r²SCAN ΔSCF on r²SCAN+rVV10 geometries gives a surface O atom (bonded to Si, and to Al of the adsorbate; 2.2 Å below the adsorbate-free surface's top heavy atom) beside reacted AlMe3 (split into C2H6Al (on O) and CH3 (on Si)) on a-SiO$_2$ (4.1 OH/nm²) (areal coverage of 0.69 per square nanometer) (remark: its lab check passed, but had no case like this; one small patch, and a learned potential made the glass; the surface is metastable, as it has a lower form; other products may be lower) an E$_B$(O 1s) (adsorbate-free surface E$_{vac}$ = 0, calibrated to one experimental line) of 536.61 eV, an O 1s BE shift from the substrate signal of -1.60 eV, an initial-state contribution to the O 1s core-level shift relative to the substrate peak of -1.42 eV and a final-state component of the O 1s CLS (referenced to the substrate line) of -0.18 eV.
HSE06 ΔSCF on r²SCAN+rVV10 geometries gives a surface O atom (bonded to 2 Hf, and to C of the adsorbate; level with the adsorbate-free surface's top heavy atom) beside intact adsorbed Mo(CO)6 on bare monoclinic-phase HfO$_2$ (-111) substrate (areal coverage of 0.76 per square nanometer) (remark: its lab check passed, but had no case like this) an E$_B$(O 1s) (adsorbate-free surface E$_{vac}$ = 0, calibrated to one experimental line) of 536.61 eV and an O 1s BE shift from the substrate signal of 1.13 eV.
PBEsol ΔSCF on r²SCAN+rVV10 geometries predicts that an O atom (bonded to C and Ti; accepting an H bond from N; one of 4 alike) of intact adsorbed Ti(OiPr)4 on β-Si$_3$N$_4$(0001) (6.0 NH$_2$/nm², 6.0 NH/nm²) (areal coverage of 0.67 per square nanometer) (remark: its lab check passed, but had no case like this) has an E$_B$(O 1s) (adsorbate-free surface E$_{vac}$ = 0, calibrated to one experimental line) of 534.96 eV.
PBEsol ΔSCF on r²SCAN+rVV10 geometries gives a surface O atom (bonded to 3 Ru, and to Hf of the adsorbate; 0.5 Å above the adsorbate-free surface's top heavy atom) beside the adsorbed product of the step HfCl4 → HfCl3* + Cl* on Ru(0001)-(2×2) with 0.25 ML of O in hcp sites (areal coverage of 0.99 per square nanometer) (remark: its lab check passed, but had no case like this; the product may have lower forms) an O 1s binding energy (referenced to the Fermi level, calibrated to one measured line) of 530.44 eV.
PBEsol ΔSCF on r²SCAN+rVV10 geometries predicts that a surface O atom (bonded to 2 Ir, and to Si of the adsorbate; 0.5 Å above the adsorbate-free surface's top heavy atom) beside reacted SiH4 (split into SiH2 (on Ir and O) and 2 × H (on Ir)) on Ir(111), with a quarter layer of O in fcc hollows (2×2) (coverage 0.98 per nm²) (remark: its lab check passed, but had no case like this; other products may be lower) has an O 1s binding energy (referenced to the Fermi level, calibrated to one measured line) of 530.11 eV.
r²SCAN ΔSCF on r²SCAN+rVV10 geometries gives an O atom (in C2H2F3O2; bonded to C, and to Si of the surface) of reacted CF3COOH (turned into C2H2F3O2 (with H from the slab, on Si)) on Si$_{0.5}$Ge$_{0.5}$(100)-2×1 with 1 ML of H (one on every dimer atom) (areal coverage of 0.82 per square nanometer) (remark: one random arrangement of the alloy; other products may be lower) an E$_B$(O 1s) (adsorbate-free surface E$_{vac}$ = 0, calibrated to one experimental line) of 536.87 eV.
r²SCAN ΔSCF on r²SCAN+rVV10 geometries predicts that an O atom (bonded to C, and to Ti of the surface; O-C 1.22 Å, O-surface Ti 2.14 Å; one of 2 alike) of intact adsorbed tricarbonyl(2,3-dimethylbutadiene)ruthenium on bare TiN(100) surface (areal coverage of 0.86 per square nanometer) (remark: its lab check passed, but had no case like this) has an O 1s binding energy (referenced to the Fermi level, calibrated to one measured line) of 532.38 eV.
PBEsol ΔSCF on r²SCAN+rVV10 geometries gives a surface O atom (bonded to H and 3 Mg, and to Al of the adsorbate; donating 2 H bonds to O; 0.3 Å above the adsorbate-free surface's top heavy atom) beside intact adsorbed AlMe2Cl on OH-terminated MgO(111) with a bridging OH density of 13.1 nm⁻² (areal coverage of 1.09 per square nanometer) (remark: its lab check passed, but had no case like this) an E$_B$(O 1s) (adsorbate-free surface E$_{vac}$ = 0, calibrated to one experimental line) of 534.96 eV and an O 1s BE shift from the substrate signal of 2.60 eV.
PBEsol ΔSCF on r²SCAN+rVV10 geometries predicts that an O atom (bonded to C, and to Si of the surface; O-C 1.20 Å, O-surface Si 1.95 Å) of intact adsorbed Mo(CO)6 on pristine p(2×2)-reconstructed Si(100) with buckled dimers (areal coverage of 0.85 per square nanometer) (remark: its lab check passed, but had no case like this; at best metastable, as a reacted form is lower; less sure, as electrons probably drifted into a level that the hole pulls down) has an E$_B$(O 1s) (adsorbate-free surface E$_{vac}$ = 0, calibrated to one experimental line) of 538.67 eV.
PBEsol ΔSCF on r²SCAN+rVV10 geometries predicts that a surface O atom (bonded to H and 2 Al; donating an H bond to O; 2.5 Å below the adsorbate-free surface's top heavy atom) beside reacted MeSO3H (split into CH3O3S (on Al) and H (on O)) on a-Al$_2$O$_3$ (7.2 OH/nm²) (areal coverage of 0.90 per square nanometer) (remark: its lab check passed, but had no case like this; one small patch, and a learned potential made the glass; the surface is metastable, as it has a lower form; other products may be lower) has an E$_B$(O 1s) (adsorbate-free surface E$_{vac}$ = 0, calibrated to one experimental line) of 538.02 eV and an O 1s BE shift from the substrate signal of 1.97 eV.
PBEsol ΔSCF on r²SCAN+rVV10 geometries predicts that a surface O atom (bonded to 3 Mo, and to Si of the adsorbate; 0.2 Å above the adsorbate-free surface's top heavy atom; one of 2 alike) beside reacted trisilylamine (split into H6NSi3 (on Mo and O) and 3 × H (on Mo)) on Mo(110) with one threefold-site O atom per two top-layer Mo atoms (2×1 periodicity) (areal coverage of 0.89 per square nanometer) (remark: its lab check passed, but had no case like this; other products may be lower) has an O 1s binding energy (referenced to the Fermi level, calibrated to one measured line) of 531.82 eV.
r²SCAN ΔSCF on r²SCAN+rVV10 geometries predicts that an O atom (bonded to H and O, and to Ti of the surface) of intact adsorbed H2O2 on bare C54-TiSi2(001) (coverage 0.64 per nm²) (remark: its lab check passed, but had no case like this; the thin slab distorts; the surface is metastable, as it has a lower form; at best metastable, as a reacted form is lower) has an O 1s binding energy (referenced to the Fermi level, calibrated to one measured line) of 533.18 eV.
PBEsol ΔSCF on r²SCAN+rVV10 geometries predicts that a surface O atom (bonded to 2 Zr; accepting an H bond from N; 0.4 Å below the adsorbate-free surface's top heavy atom) beside reacted HfCp(NMe2)3 (turned into C11H24HfN3 (with H from the slab, on O)) on hydroxylated (-111) surface of monoclinic ZrO$_2$ with 4.5 bridging OH groups per nm² (areal coverage of 0.75 per square nanometer) (remark: its lab check passed, but had no case like this; other products may be lower) has an E$_B$(O 1s) (adsorbate-free surface E$_{vac}$ = 0, calibrated to one experimental line) of 533.88 eV and an O 1s BE shift from the substrate signal of -0.95 eV.
PBEsol ΔSCF on r²SCAN+rVV10 geometries gives an O atom (bonded to C) of gaseous trifluoroacetic acid (CF3COOH) (isolated gas-phase molecule) an O 1s BE (vs. E$_{vac}$, one-point calibration to experiment) of 539.48 eV and an O 1s binding energy shift relative to O bonded to 2 H in gas-phase H$_2$O of -0.42 eV.
r²SCAN ΔSCF on HSE06 geometries predicts that the mean line of the regular O atoms inside the amorphous In3GaZn2O8 in a stack of amorphous In$_3$GaZn$_2$O$_8$ with an amorphous HfO$_2$ overlayer (remark: one small model of the interface) has an O 1s BE vs. amorphous In$_3$GaZn$_2$O$_8$ VBM (calibrated to one measured line) of 528.68 eV.
r²SCAN ΔSCF on r²SCAN+rVV10 geometries predicts that an O atom (in ClMoO2; bonded to Mo, and to Pd of the surface) of the adsorbed product of the step MoO2Cl2 → MoO2Cl* + Cl* on pristine Pd(111) (areal coverage of 0.95 per square nanometer) (remark: its lab check passed, but had no case like this; the product may have lower forms) has an O 1s binding energy (referenced to the Fermi level, calibrated to one measured line) of 529.70 eV.